formula	space group	method	remark	formation energy from the elements [eV per atom]
cubic SiSn	Pm-3m, no. 221	optB88-vdW	-	0.52
cubic cesium mercury bromide (CsHgBr3)	Pm-3m, no. 221	LDA	doubtful: it includes the strain energy of another functional's geometry	-1.30
tetragonal tin zinc oxide (Sn2ZnO3)	P4mm, no. 99	rev-vdW-DF2	-	-1.33
trigonal barium strontium zirconium oxide (BaSr2Zr3O9)	P-3m1, no. 164	PBEsol	-	-3.35
orthorhombic CdSbSnI	Pmmn, no. 59	PBEsol	-	-0.18
rhombohedral Zr3CrCo8 intermetallic	R3m, no. 160	PBE	-	-0.21
tetragonal lead zirconium tin oxide (Pb2ZrSnO6)	P4mm, no. 99	RPBE	-	-1.89
orthorhombic yttrium scandium nitride (YSc2N3)	Cmcm, no. 63	PET-OMat-S (machine-learned potential)	-	-1.78
monoclinic magnesium cadmium tin oxide (MgCdSn2O4)	Pm, no. 6	PBE	-	-1.45
monoclinic B3As2Sb	Cm, no. 8	PET-MAD-S 1.6 (machine-learned potential)	-	0.07
orthorhombic potassium lanthanum titanium oxide (KLaTi2O6)	Amm2, no. 38	LDA	doubtful: it includes the strain energy of another functional's geometry	-3.40
orthorhombic titanium zirconium silicide (TiZrSi2)	Pmc21, no. 26	MACE-MPA-0 (machine-learned potential)	-	-0.82